DFT results

compound	space group	case	method	surface energy per unit area [J/m^2]
L12 hafnium trialuminide(111) surface	Pm-3m, no. 221	HfAl3-terminated, with HfAl3 beneath	DFT-r2SCAN	1.1